Q: What does HSE06 on r²SCAN geometries give for an O atom (bonded to 2 Ga and 1 Zn at 1.83 to 2.13 Å) in amorphous Ga-Zn oxide (Ga:Zn = 2:1) (defect-free, quenched sample 3) (remark: such values missed their lab check; a learned potential made the glass; the sign means little, as η is near 1)?
A: The C_Q(¹⁷O) is -4.99 MHz.

Q: What does LAK on r²SCAN geometries give for an O atom (bonded to 1 In and 3 Zn; 2.96 Å from the defect) at an O vacancy (charge 0; the missing O was bonded to 2 In and 2 Zn; nearest metals In at 1.7 Å, Zn at 1.9 Å, Zn at 2.1 Å, In at 2.9 Å and Zn at 3.2 Å) in amorphous indium zinc oxide with an atomic In:Zn ratio of 1:5 (remark: such values missed their lab check; a learned potential made the glass; it may ionize in a larger cell)?
A: The C_Q(¹⁷O) is -3.12 MHz.

Task: estimate the HSE06 on r²SCAN geometries result for an O atom (bonded to 3 In; 3.09 Å from the defect) at an O vacancy holding one H (charge -1; as H on metal; the missing O was bonded to 3 In and 1 Zn; nearest metals In at 1.7 Å, Zn at 1.7 Å, In at 2.1 Å, In at 2.5 Å and Ga at 3.6 Å) in amorphous InGaZnO4 (remark: such values missed their lab check; a learned potential made the glass; it may ionize in a larger cell; metals trap two of the electrons, and in HSE06 such forms are almost never as stable as charge +1).
Answer: C_Q(¹⁷O) 5.21 MHz

Q: What does r²SCAN give for an O atom (bonded to 2 In and 2 Zn; 3.23 Å from the defect) at an O vacancy (charge +2; the missing O was bonded to 2 In and 2 Zn; nearest metals In at 2.2 Å, Zn at 2.3 Å, Zn at 2.5 Å, In at 2.7 Å and Zn at 2.9 Å) in amorphous In-Zn oxide (In:Zn = 1:1) (remark: such values missed their lab check; a learned potential made the glass; includes a lasting rearrangement of the glass)?
A: The C_Q(¹⁷O) is -1.87 MHz and the quadrupolar asymmetry parameter ηQ is 0.28.

Q: What does r²SCAN give for an O atom (bonded to 2 Ga and 1 Zn at 1.83 to 2.01 Å) in amorphous gallium zinc oxide with an atomic Ga:Zn ratio of 1:1 (sample 4, generated by quenching, no defect introduced) (remark: such values missed their lab check; a learned potential made the glass)?
A: The C_Q(¹⁷O) is 3.91 MHz and the quadrupolar asymmetry parameter ηQ is 0.60.

Q: What does r²SCAN give for an O atom (bonded to 2 In and 1 Ga; 3.02 Å from the defect) at an O vacancy holding two H (charge 0; as two H on metals; the missing O was bonded to 3 In and 1 Zn; nearest metals In at 2.2 Å, Zn at 2.2 Å, In at 2.3 Å, In at 2.5 Å and Ga at 3.2 Å) in amorphous In-Ga-Zn oxide (In:Ga:Zn = 4:1:1) (remark: such values missed their lab check; a learned potential made the glass)?
A: The C_Q(¹⁷O) is 4.49 MHz and the quadrupolar asymmetry parameter ηQ is 0.33.

Task: estimate the r²SCAN result for an O atom (bonded to 2 In and 1 Zn; 3.92 Å from the defect) at an O vacancy with one H 3.9 Å away (charge -1; as H on metal; the missing O was bonded to 2 In and 1 Zn; the metals nearest to the vacant site are Ga at 1.1 Å, Zn at 1.8 Å, Zn at 2.0 Å, In at 3.3 Å and Zn at 3.4 Å) in amorphous In-Ga-Zn oxide (In:Ga:Zn = 3:1:1) (remark: such values missed their lab check; a learned potential made the glass; it may ionize in a larger cell; metals trap two of the electrons, and in HSE06 such forms are almost never as stable as charge +1).
Answer: C_Q(¹⁷O) 4.81 MHz and quadrupolar asymmetry parameter ηQ 0.47

Task: estimate the r²SCAN result for an O atom (neighbours Zn at 2.06 Å (which has 5 O), In at 2.07 Å (5 O), In at 2.13 Å (5 O), In at 2.52 Å (4 O); 3.06 Å from the defect) at an O vacancy holding one H (charge -1; as H on metal; the missing O was bonded to 4 In; nearest metals In at 1.9 Å, In at 2.0 Å, In at 2.3 Å, In at 2.9 Å and Zn at 3.7 Å) in amorphous indium zinc oxide with an atomic In:Zn ratio of 5:1 (remark: such values missed their lab check; a learned potential made the glass; it may ionize in a larger cell; metals trap two of the electrons, and in HSE06 such forms are almost never as stable as charge +1).
Answer: C_Q(¹⁷O) -3.61 MHz and quadrupolar asymmetry parameter ηQ 0.64